First-principles data

Calculations on Ag2CaF8 (space group #124) with r²SCAN yield an average volume of silver atoms by Bader partitioning of 14.2 Å3, an average volume of calcium atoms by Bader partitioning of 11.3 Å3 and an average volume of fluorine atoms by Bader partitioning of 14.8 Å3.
Calculations on MnLiKBr4 (space group #11) with r²SCAN+U+rVV10 shifted to the HSE06 gap yield a direct optical absorption onset E_onset at 1 μm⁻¹ of 4.87 eV, a theoretical onset–gap separation (E_onset − E_gap) of 0.10 eV, a direct optical absorption onset E_onset at 10 μm⁻¹ of 5.46 eV, a direct contribution to the absorption coefficient at 589 nm of 0.00 per μm and an ideal solar cell efficiency η (thickness L = 0.5 μm, direct absorption) of 0.0 %.
With r²SCAN with spin–orbit coupling, we obtain for Cu4CoSc5 (space group #123) an orbital moment per Co atom (M ∥ c) of 0.043 μB and a m_L(Co) with spins along the a direction of 0.044 μB.
With r²SCAN+U, we obtain for CrRb2F5 (space group #62) an average spin moment per Cr atom including induced moments of 3 μB.